Calculated properties

* [Mn(C₃H₂O₄)₂(H₂O)₂]²⁻ anion in water, octahedral, sextet, ligand bound by 4 carboxyl O; ligand, in any protonation state: malonate: ωB97M-V/SMD//B3LYP-D4 with no outer waters intrinsic atomic orbital partial charge on manganese 1.42 e, mean intrinsic atomic orbital charge per malonate ligand -1.77 e, mean net charge per inner-sphere water molecule in the intrinsic atomic orbital basis 0.06 e, most positive H atomic charge (IAO) 0.426 e, unpaired spin population on the Mn atom 4.78
* Pca2_1 Hf₀.₅Zr₀.₅O₂ (100) slab in vacuum (6 cation layers), polar axis ∥ c, Hf–Zr alternating planes, 1×2 cell, bare, 1 Be on Hf and 1 V_O per 51 Å² cell, dopants one cation layer beneath the surface at the lower-vacuum-level face (as found before doping): LDA on r2SCAN+rVV10 geometries (remark: not checked against measurements; the doped film is only metastable) solution energy per Be, taking up wurtzite BeO and giving off monoclinic HfO₂ 1.300 eV per Be, Δ(ΔE_vac) on doping (higher minus lower vacuum-level face of the undoped film) -0.22 eV
* C_O near the a-SiO₂/a-InGaZnO₄ interface, depth in a-InGaZnO₄ = 5.4 Å, relative to interface 1: HISS (remark: one site in one model; the glass itself may hold the carrier; includes a wider rearrangement of the stack; a lower state of another sort isn't counted; an unsure charge correction; its depth differs with its charge; the same calculation in HSE06 missed its lab check) +6/+4 trap level above the valence band edge of amorphous InGaZnO₄ 2.71 eV
* ZrSiO₄ (space group I4₁/amd), nearest-neighbor Va_O–N_O pair, charge 0, spin 1/2, about Cs symmetry, nucleus: Si with 4 O at 1.63 to 1.65 Å, 5.54 Å from the atom with the most spin: HSE06 (remark: this charge is never the stable one; the isotropic part lacks core polarization) Fermi-contact hyperfine coupling a for silicon-29 -11.2 MHz, anisotropic ²⁹Si hyperfine constant b (A∥ = a + 2b) -0.47 MHz
* h-BN, nearest-neighbor Va_N–C_B pair, at the measured lattice, charge -1, spin 1/2, about C1 symmetry, nucleus: N with 3 B at 1.44 to 1.47 Å, 2.83 Å from the atom with the most spin: PBEsol on HSE06 geometries (remark: this charge is never the stable one) isotropic part of the nitrogen-14 hyperfine tensor 0.25 MHz, ¹⁴N anisotropic hyperfine constant b (A∥ = a + 2b) 1.78 MHz, quadrupolar coupling constant CQ for nitrogen-14 -0.74 MHz, atomic spin population (Voronoi partitioning) 0.033 electrons
* rutile (TiO₂), nearest-neighbor Va_O–Mg_Ti pair, charge +1, spin 1/2, about C1 symmetry, nucleus: O with 2 Ti at 1.99 to 2.24 Å and 1 Mg at 2.00 Å, with the most spin: r2SCAN on HSE06 geometries (remark: this charge is never the stable one; in a test radical the isotropic part was over 25% off the all-electron value) ¹⁷O isotropic hyperfine coupling constant -94.6 MHz, ¹⁷O anisotropic hfi parameter (A∥ − a)/2 -117 MHz
* amorphous indium gallium zinc oxide with an atomic ratio of In:Ga:Zn = 1:1:2, O atom (bonded to 2 In, 1 Ga and 1 Zn; 3.89 Å from the defect) at an O vacancy (charge 0; the missing O was bonded to 1 In and 2 Zn; nearest metals Zn at 1.9 Å, Zn at 2.0 Å, Ga at 2.7 Å, In at 2.7 Å and Zn at 3.5 Å): r2SCAN (remark: such values missed their lab check; a learned potential made the glass) NQCC C_Q for ¹⁷O -1.89 MHz, ηQ 0.82
* amorphous Ga-Zn mixed oxide with a molar Ga-to-Zn ratio of 5:1, O atom (neighbours Ga at 1.82 Å (which has 4 O), Ga at 1.84 Å (4 O), Zn at 1.99 Å (4 O)), melt-quench model no. 5, without defects, 1 eV smearing, energy calibration from the experimental ZnO peak position: r2SCAN with half a core hole (remark: such values missed their lab check; a learned potential made the glass) oxygen K-edge XAS onset (0.25 Mb cross-section threshold) 533.02 eV, center of gravity of the O K-edge absorption from 528 to 548 eV 539.32 eV, O K-edge XANES peak energy (peak 1 of 5) 537.0 eV, O K-edge absorption peak energy (2nd of 5 peaks) 538.7 eV, E_peak (O K-edge absorption, peak 3 of 5) 541.5 eV, location of the 4th of 5 maxima in the O K-edge absorption cross-section 544.6 eV